- alpha-Al<sub>2</sub>O<sub>3</sub>, calcium-fluorine pair (Ca<sub>Al</sub>–F<sub>O</sub>), charge +2, spin 1, about C1 symmetry, nucleus: Ca with 1 F at 2.10 Å and 5 O at 2.14 to 2.28 Å, part of the defect, 4.06 Å from the atom with the most spin: r²SCAN on HSE06 geometries (remark: the sign means little, as η is near 1) quadrupole coupling eQVzz/h of ⁴³Ca 1.89 MHz
- baddeleyite-type HfO<sub>2</sub>, calcium-tin pair (Ca<sub>Hf</sub>–Sn<sub>Hf</sub>), charge -1, spin 1/2, about C1 symmetry, nucleus: Ca with 7 O at 2.19 to 2.44 Å, part of the defect, 2.44 Å from the atom with the most spin: PBEsol on HSE06 geometries (remark: this charge is never the stable one) quadrupole coupling eQVzz/h of ⁴³Ca -4.19 MHz, net spin on the atom (in its Voronoi cell) 0.011 electrons
- AlN, calcium-hafnium pair (Ca<sub>Al</sub>–Hf<sub>Al</sub>), charge -1, spin 1/2, about C1 symmetry, nucleus: Ca with 4 N at 2.19 to 2.24 Å, part of the defect, 3.11 Å from the atom with the most spin: PBEsol on HSE06 geometries quadrupole coupling eQVzz/h of ⁴³Ca 1.35 MHz, net spin on the atom (in its Voronoi cell) 0.052 electrons
- baddeleyite (ZrO<sub>2</sub>), calcium-nitrogen pair (Ca<sub>Zr</sub>–N<sub>O</sub>), charge +2, spin 1/2, on the O site with 3 Zr at a mean 2.09 Å, about C1 symmetry, nucleus: Ca with 6 O at 2.17 to 2.37 Å and 1 N at 2.94 Å, part of the defect, 2.94 Å from the atom with the most spin: PBEsol on HSE06 geometries quadrupole coupling eQVzz/h of ⁴³Ca -3.11 MHz, net spin on the atom (in its Voronoi cell) 0.000 electrons